At the PBE level, a thin (110)-oriented layer of ordered K<sub>0.5</sub>Na<sub>0.5</sub>H (thickness ≈ 10 Å, indexed as {100} in the underlying cubic cell, Tl substituted for the outermost K) shows an ionization energy of 3.6 eV.

According to r2SCAN, the (11-20) surface of InScO3 (space group P3m1) (8.4 Å film) has a ⟨d<sub>NN</sub>⟩ of 2.046 Å, a film thickness t from the outermost nuclear positions of 8.376 Å and a shortest interatomic distance of 1.886 Å.